When Ga2MgSiP4(210) surface (space group Pmn2_1) is calculated with the study of adsorption in HSE06+D4 (starting from r²SCAN's structures), the ΔE_ads of H (HSE06-D4) is 0.04 eV. When fcc Cu(111) surface is calculated with the study of adsorption in HSE06+D4 (starting from r²SCAN's structures), the ΔE_ads of H (HSE06-D4) is -0.34 eV, the energy of adsorption of CO from the D4-corrected HSE06 hybrid functional is -0.87 eV and the E_ads(H) − E_ads(CO) (HSE06+D4) is 0.53 eV. We ran the study of adsorption in HSE06+D4 (starting from r²SCAN's structures) on wurtzite-derived MoZn3N4(010) surface (slab: large) and found that its ΔE_ads of H (HSE06-D4) is 0.05 eV. When Nb6Hf3C8(11-22) surface (space group P-31m) is calculated with the study of adsorption in HSE06+D4 (starting from r²SCAN's structures), the ΔE_ads of H (HSE06-D4) is -0.82 eV, the ΔE_ads of N (HSE06-D4) is -1.95 eV and the E_ads(H) − E_ads(N) (HSE06+D4) is 1.13 eV.